formula  space group  case  theory  remark  ²⁹Si HFC A_xx (principal value of smallest magnitude) [MHz]  median-magnitude eigenvalue of A(²⁹Si) [MHz]  largest-magnitude principal component of A(²⁹Si) [MHz]
diamond cubic Si  -  C in an interstitial position next to a Zn substitutional (C_i–Zn_Si), charge -1, spin 1/2, about C2v symmetry, nucleus: Si with 4 Si at 2.36 to 2.37 Å, 4.99 Å from the atom with the most spin, mean of 4 alike  HSE06 hybrid DFT  a lower, rearranged state exists; the isotropic part lacks core polarization  -7.85  -8.02  -8.57
alpha-quartz SiO2  -  H in an interstitial position next to a B dopant on a Si site (H_i–B_Si), charge +1, spin 1/2, about C1 symmetry, nucleus: Si with 4 O at 1.59 to 1.71 Å, 1.71 Å from the atom with the most spin  HSE06 hybrid DFT  HSE06, which gave the structure, may spread the hole too far; the isotropic part lacks core polarization  19.2  20.6  20.9
beta-Si3N4  No. 176  O in an interstitial position next to an Al dopant on a Si site (O_i–Al_Si), charge 0, spin 1/2, about C1 symmetry, nucleus: Si with 4 N at 1.71 to 1.81 Å, 2.67 Å from the atom with the most spin  HSE06 hybrid DFT  the isotropic part lacks core polarization  -18.2  -18.4  -26.5
4H-SiC  -  B dopant on a C site (BC), 4H polytype, charge +1, spin 1, on the quasi-cubic site of C, about Cs symmetry, nucleus: Si with 3 C at 1.88 to 1.89 Å and 1 B at 1.93 Å, 1.93 Å from the atom with the most spin  HSE06 hybrid DFT  the ground state is unsure; the isotropic part lacks core polarization  17.7  17.8  18.9
zincblende Si0.5Ge0.5  -  F in an interstitial position next to a Ge vacancy defect (F_i–Vac_Ge), an ordered alloy, charge -2, spin 1/2, about Cs symmetry, nucleus: Si with 4 Ge at 2.40 Å, 6.13 Å from the atom with the most spin, mean of 2 alike  HSE06 hybrid DFT  the isotropic part lacks core polarization  -9.78  -10.2  -13.6